{"formula": "ordered Ta₀.₅Nb₀.₅N", "sg": "#51", "xc": "SevenNet-l3i5 (machine-learned potential)", "remark": "without LO-TO splitting", "top optical phonon [cm⁻¹]": 693}
{"formula": "α-GeTe", "sg": "R3m", "case": "+2.25% biaxial strain in the (0001) plane", "xc": "DFT-PBE", "remark": "without LO-TO splitting", "top optical phonon [cm⁻¹]": 125, "lab value": "unstrained GeTe (rhombohedral, R3m): highest zone-centre phonon = 122 cm⁻¹ (A1 mode, Raman)"}